Computed values

Crystal & Symmetry & Case & Functional & Remark & Result & lab value \\
\hline
L12 ScIn$_{3}$ & - & - & GGA-PBEsol & - & density of states within about 0.2 eV of the Fermi level 0.479 states/eV per atom; mean Fermi velocity 6.409 10⁵ m/s; shear modulus (Hill average) 26.50 GPa; Young's modulus (Hill average) 70.09 GPa; elastic constant C11 102.0 GPa; elastic constant C12 47.70 GPa & - \\
B1 ZrC & - & - & optB88-vdW & - & density of states within about 0.2 eV of the Fermi level 0.151 states/eV per atom; mean Fermi velocity 5.606 10⁵ m/s & - \\
B2 RhY & Pm-3m & - & revPBE & doubtful & density of states within about 0.2 eV of the Fermi level 0.384 states/eV per atom; mean Fermi velocity 3.960 10⁵ m/s & - \\
TaSi$_{2}$C$_{3}$ & I-4m2, tetragonal & - & rSCAN & - & density of states within about 0.2 eV of the Fermi level 0.357 states/eV per atom & - \\
ZrC2 & P6/mmm & on the lattice of ZrB2 & GGA-PBEsol & - & density of states within about 0.2 eV of the Fermi level 0.311 states/eV per atom; mean Fermi velocity 8.186 10⁵ m/s & - \\
TaMoC$_{2}$ & P-6m2, hexagonal & - & r²SCAN & - & density of states within about 0.2 eV of the Fermi level 0.491 states/eV per atom; mean Fermi velocity 3.774 10⁵ m/s; shear modulus (Hill average) 190.2 GPa; Young's modulus (Hill average) 479.0 GPa; elastic constant C11 569.1 GPa; elastic constant C12 216.9 GPa & - \\
Mg2FeF6 & Fm-3m & - & GGA-PBEsol & - & density of states within about 0.2 eV of the Fermi level 0.845 states/eV per atom; spin polarisation near the Fermi level -93.33 %; largest spin moment on one atom 3.519 μB & - \\
rutile IrO$_{2}$ & - & - & GGA-PBE & - & density of states within about 0.2 eV of the Fermi level 0.501 states/eV per atom & - \\
4H-Ag & - & at 5 GPa & r²SCAN & - & density of states within about 0.2 eV of the Fermi level 0.259 states/eV per atom; mean Fermi velocity 14.31 10⁵ m/s; Drude plasma energy (mean over directions) 9.278 eV; Drude plasma energy (in the basal plane) 9.230 eV; Drude plasma energy (along c) 9.375 eV; resistivity times mean free path, ρλ (mean over directions) 8.444 10⁻¹⁶ Ω m² & Ag (Fm-3m) at ambient pressure: plasma energy = 9.2 eV (Drude plasma energy), plasma energy = 9 eV \\
AlVC$_{2}$ & R-3m, rhombohedral & on the lattice of AlNbC2 & GGA-PBEsol & - & density of states within about 0.2 eV of the Fermi level 0.297 states/eV per atom; mean Fermi velocity 4.508 10⁵ m/s; Drude plasma energy (mean over directions) 4.093 eV; Drude plasma energy (in the basal plane) 4.136 eV; Drude plasma energy (along c) 4.007 eV; resistivity times mean free path, ρλ (mean over directions) 14.98 10⁻¹⁶ Ω m² & - \\
TiVSiGe & Cmm2, orthorhombic & - & rev-vdW-DF2 & - & density of states within about 0.2 eV of the Fermi level 0.680 states/eV per atom; mean Fermi velocity 3.008 10⁵ m/s & - \\
NiAs-type IrSn & P6$_{3}$/mmc, hexagonal & -1.6% biaxial strain in the (0001) plane & GGA-PBEsol & - & density of states within about 0.2 eV of the Fermi level 0.368 states/eV per atom; mean Fermi velocity 8.421 10⁵ m/s; Drude plasma energy (mean over directions) 6.478 eV; Drude plasma energy (in the basal plane) 7.015 eV; Drude plasma energy (along c) 5.239 eV; resistivity times mean free path, ρλ (mean over directions) 10.86 10⁻¹⁶ Ω m² & - \\